Computed values

* Ta2WMoN4 (No. 156): PBEsol+DMFT highest long-lived on-site d-electron moment in the paramagnetic (PM) phase 0.072 μ_B, instantaneous d-shell moment (maximum over sites) 1.677 μ_B, quasiparticle mass renormalization 1.031
* TiBiS2 (No. 187), [11-20], [0001] shear strain component = +3.6%: PBEsol+DMFT highest long-lived on-site d-electron moment in the paramagnetic (PM) phase 0.376 μ_B, instantaneous d-shell moment (maximum over sites) 1.556 μ_B, quasiparticle mass renormalization 1.312
* HfNi2P2 (No. 164), constrained to the TaNi2P2 lattice: PBEsol+DMFT highest long-lived on-site d-electron moment in the paramagnetic (PM) phase 0.074 μ_B, instantaneous d-shell moment (maximum over sites) 0.993 μ_B, quasiparticle mass renormalization 1.180
* TaNb3B4 (No. 8): PBEsol+DMFT highest long-lived on-site d-electron moment in the paramagnetic (PM) phase 0.057 μ_B, instantaneous d-shell moment (maximum over sites) 1.682 μ_B, quasiparticle mass renormalization 1.051
* MoZn3 (No. 25), constrained to the MoPd3 lattice: PBEsol+DMFT highest long-lived on-site d-electron moment in the paramagnetic (PM) phase 0.158 μ_B, instantaneous d-shell moment (maximum over sites) 1.765 μ_B, quasiparticle mass renormalization 1.135
* Zr6Cr3Ir2Pt (No. 65): PBEsol+DMFT highest long-lived on-site d-electron moment in the paramagnetic (PM) phase 1.105 μ_B, instantaneous d-shell moment (maximum over sites) 2.283 μ_B, quasiparticle mass renormalization 1.716
* MoFe2Al (No. 225): PBEsol+DMFT (remark: not the ground state) highest long-lived on-site d-electron moment in the paramagnetic (PM) phase 0.759 μ_B, instantaneous d-shell moment (maximum over sites) 1.876 μ_B, quasiparticle mass renormalization 2.149
* Ni5AuSn6 (No. 148): PBEsol+DMFT highest long-lived on-site d-electron moment in the paramagnetic (PM) phase 0.071 μ_B, instantaneous d-shell moment (maximum over sites) 0.975 μ_B, quasiparticle mass renormalization 1.201
* Pd3PtAg2S6 (No. 164), at 4 gigapascals: PBEsol+DMFT highest long-lived on-site d-electron moment in the paramagnetic (PM) phase 0.027 μ_B, instantaneous d-shell moment (maximum over sites) 0.864 μ_B
* CoSnGe (No. 216): PBEsol+DMFT highest long-lived on-site d-electron moment in the paramagnetic (PM) phase 0.094 μ_B, instantaneous d-shell moment (maximum over sites) 1.331 μ_B, quasiparticle mass renormalization 1.222
* Cu2CdTiS4 (No. 121): PBEsol+DMFT highest long-lived on-site d-electron moment in the paramagnetic (PM) phase 0.000 μ_B, instantaneous d-shell moment (maximum over sites) 1.476 μ_B
* TiRhAl2 (No. 139), at 4.5 gigapascals: PBEsol+DMFT highest long-lived on-site d-electron moment in the paramagnetic (PM) phase 0.937 μ_B, instantaneous d-shell moment (maximum over sites) 1.825 μ_B
* Y2Fe2Ga (Immm): PBEsol+DMFT highest long-lived on-site d-electron moment in the paramagnetic (PM) phase 1.308 μ_B, instantaneous d-shell moment (maximum over sites) 2.151 μ_B, quasiparticle mass renormalization 2.624
* Ni2Al3 (No. 139): PBEsol+DMFT highest long-lived on-site d-electron moment in the paramagnetic (PM) phase 0.000 μ_B, instantaneous d-shell moment (maximum over sites) 0.926 μ_B, quasiparticle mass renormalization 1.101
* ZrHfNbN3 (No. 156), -1.5% (0001) biaxial strain: PBEsol+DMFT highest long-lived on-site d-electron moment in the paramagnetic (PM) phase 0.066 μ_B, instantaneous d-shell moment (maximum over sites) 1.601 μ_B, quasiparticle mass renormalization 1.052
* CoNiCd2 (No. 123): PBEsol+DMFT highest long-lived on-site d-electron moment in the paramagnetic (PM) phase 1.260 μ_B, instantaneous d-shell moment (maximum over sites) 1.673 μ_B, quasiparticle mass renormalization 4.210